DFT results

Q: What does hybrid DFT (HSE06) give for a neutral As vacancy (next to 2 Ga and 2 In) in In2Ga2AlAs5 [I-4m2] (30-atom cell, from the pure elements) (remark: doubtful: it includes the strain energy of another functional's geometry)?
A: The formation enthalpy is 3.1 eV.

Task: estimate the HSE12+SOC result for a (11-20) thin film of lanthanum yttrium oxide LaYO2 (about 13 Å thick (on the ordered crystal's own axes)).
Answer: calculated VBM–CBM gap 0.0 eV

Task: estimate the DFT (PBEsol) result for Sn substituting for Al in Ca2MnAlO5 [Cm] (1 in 4).
Answer: density of states within about 0.4 eV of the Fermi energy 0.104 states/eV per atom, spin polarization near the Fermi level -12.64 %, net μ_spin per cell 16.63 Bohr magnetons and largest local spin magnetic moment μ_spin 3.411 Bohr magnetons

Q: What does DFT (PBEsol) give for tin at the indium position (SnIn) in monoclinic magnesium copper indium selenide Mg2CuInSe4 [#8] (1 in 6) (remark: doubtful)?
A: The net μ_spin per cell is 0.266 Bohr magnetons and the largest local spin magnetic moment μ_spin is 0.034 Bohr magnetons.

Task: estimate the DFT (PBEsol) result for trigonal intermetallic BaLa2Co [#164].
Answer: density of states within about 0.2 eV of the Fermi energy 1.054 states/eV per atom and average electron speed at the Fermi level 2.555 10⁵ m/s

Q: What does rVV10 give for the (0001) surface of hexagonal intermetallic NbRu3 [#194] (8.7 Å film) (remark: doubtful: it includes the strain energy of another functional's geometry)?
A: The surface energy per unit area is 2.4 J/m^2.

Task: estimate the hybrid DFT (HSE06) result for a 2D sheet of monoclinic lead tin sulfide PbSnS2 [#14] (1 layer).
Answer: valence band maximum below the vacuum level 4.9 eV

Q: What does hybrid DFT (HSE06) give for As substituting for Si (next to 3 Ru, 4 Sc and 2 Ti) in Sc2TiRu3Si3 [Cm] (1 in 9)?
A: The energy of substitution is -0.2 eV.

Q: What does DFT (r2SCAN) give for orthorhombic zirconium cobalt germanide ZrCoGe [#62]?
A: The cell volume per atom is 15 Å^3/atom.

Q: What does hybrid DFT (HSE06) give for the (100) surface of tetragonal francium rubidium niobium telluride Fr2RbNbTe4 [#121] (9.2 Å film)?
A: The minimum interatomic distance is 2.588 angstrom.

Task: estimate the DFT (r2SCAN) result for the (11-20) surface of IrRhNi2Al4 [R-3m] (8.3 Å film).
Answer: mean nearest-neighbor separation 2.486 angstrom, slab thickness between the outermost nuclei 6.432 angstrom and minimum interatomic distance 2.428 angstrom

Task: estimate the DFT (r2SCAN) result for the (100) surface of CaPtGeSi2 [I4mm] (6.4 Å film) (remark: doubtful).
Answer: density of states within about 0.2 eV of the Fermi energy 0.454 states/eV per atom

Q: What does DFT (r2SCAN) give for orthorhombic InGa2Y2ScN6 [#38]?
A: The mass per unit volume is 5.465 g/cm^3, the mean nearest-neighbor separation is 2.106 angstrom, the a is 4.703 angstrom, the b lattice parameter is 3.711 angstrom, the cell parameter along the c axis is 19.54 angstrom and the average distance from Sc to its 5 nearest neighbors is 2.172 angstrom.

Q: What does PBEsol+U give for the (10-10) surface of trigonal titanium manganese oxide TiMn2O6 [#162] (4.1 Å film) (remark: not the ground state)?
A: The largest local spin magnetic moment μ_spin is 3.279 Bohr magnetons.

Task: estimate the DFT (r2SCAN) result for trigonal cadmium mercury zinc selenide Cd4HgZn3Se8 [#156].
Answer: calculated maximum gap around the Fermi energy 0.649 eV and calculated gap between the highest occupied and lowest unoccupied levels 0.649 eV

Task: estimate the hybrid DFT (HSE06) result for the (100) surface of monoclinic intermetallic Ni4ZnAl [#12] (11.5 Å film) (remark: doubtful: it includes the strain energy of another functional's geometry).
Answer: surface energy per unit area 2.0 J/m^2

Q: What does DFT (r2SCAN) give for germanium at the nitrogen position (GeN) in monoclinic zinc cyanamide [#5] (1 in 16)?
A: The net μ_spin per cell is 1 Bohr magnetons and the largest local spin magnetic moment μ_spin is 0.113 Bohr magnetons.

Task: estimate the optB88-vdW result for the (11-20) surface of trigonal tantalum tungsten molybdenum phosphide TaWMo2P4 [#156] (8.1 Å film).
Answer: density of states within about 0.2 eV of the Fermi energy 0.825 states/eV per atom

Q: What does DFT (PBEsol) give for silicon at the gallium position (SiGa) in orthorhombic intermetallic TiNb6Ga [#38] (1 in 4)?
A: The density of states within about 0.4 eV of the Fermi energy is 1.017 states/eV per atom.

Task: estimate the DFT (PBEsol) result for the (001) surface of GdLuO3 [Pnma] (8.4 Å film).
Answer: total magnetic moment per atom 1.4 Bohr magnetons per atom

Q: What does DFT (PBEsol) give for tetragonal intermetallic MoNiCu2 [#99]?
A: The density of states within about 0.2 eV of the Fermi energy is 0.684 states/eV per atom, the average electron speed at the Fermi level is 3.638 10⁵ m/s, the GH is 87.19 GPa, the Hill-averaged Young's modulus is 229.6 GPa, the single-crystal elastic constant C11 is 357.4 GPa and the single-crystal elastic constant C12 is 116.7 GPa.

Q: What does DFT (PBEsol) give for the (100) surface of Ta4Ga2C [Pbam] (7.2 Å film)?
A: The surface energy per unit area is 2.5 J/m^2.

Task: estimate the DFT (PBEsol) result for the (10-11) surface of hexagonal intermetallic HfCu2 [#191] (6.7 Å film).
Answer: surface energy per unit area 1.9 J/m^2

Q: What does hybrid DFT (HSE06) give for the (110) surface of tetragonal ordered Sr0.5Ca2.5Zn2 [#123] (5.2 Å film) (remark: doubtful: it includes the strain energy of another functional's geometry)?
A: The surface energy per unit area is 0.5 J/m^2.